According to DFT-r2SCAN, Ti$_4$TaBi [P$\bar{1}$, #2] has an electron occupation of the 6p subshell per bismuth atom of 3.8 and a DOS-weighted average of E − E$_F$ over occupied Bi 6p states of -3.83 eV.
According to r2SCAN+U, NiFeGaO$_4$ [P4$_1$22, #91] has a hydrostatic pressure coefficient of the energy gap of -2.8 meV/GPa, a calculated dE_g/d ln V of 0.57 eV, a calculated a$_V$ (lowest direct gap) of 0.57 eV, a logarithmic derivative of the magnetic moment with respect to volume of 0.04 and a K of 206 GPa.
According to DFT-r2SCAN, NbPd$_{12}$In$_3$ [P4/mmm, #123] has a shortest Nb–Pd distance of 2.74 Å, a Pd–Pd nearest-neighbor distance of 2.74 Å and a shortest Pd–In distance of 2.80 Å.
According to DFT-r2SCAN, IrAl$_2$ [Pnma, #62] has an electron occupation of the 5d subshell per iridium atom of 8.2, a DOS-weighted average of E − E$_F$ over occupied Ir 5d states of -3.28 eV, an electron occupation of the 3p subshell per aluminum atom of 2.1 and a DOS-weighted average of E − E$_F$ over occupied Al 3p states of -4.31 eV.
At the DFT-r2SCAN level, Sr$_2$(OH)$_2$ICl [P3m1, #156] shows a splitting of the top two valence bands of 0.00 eV.
According to DFT-r2SCAN, CaYRh$_2$Zn [Imm2, #44] has a modulus of rigidity of 34.9 GPa, a Young modulus of 93.5 GPa, a Poisson's coefficient ν of 0.34, a ρ of 6.71 g cm⁻³, a K of 95.6 GPa and a universal anisotropy index A^U of 0.58.
According to DFT-r2SCAN, CsRb2NpF6 [C2/m] has a ΔE$_f$ of -3.4 eV per atom.
At the DFT-r2SCAN level, Y$_2$ZnGa$_3$ [P3m1, #156] shows a lightness in the CIE L*a*b* color space of 77, a CIE 1976 a* coordinate of -1, a CIE 1976 b* coordinate of 3 and a CIELAB chroma C* of 3.